First-principles data

monoclinic Hg2Mg2Se3Te (#6); MACE-MPA-0 (machine-learned potential); shear modulus (Hill average) 13.99 GPa; Young's modulus (Hill average) 37.55 GPa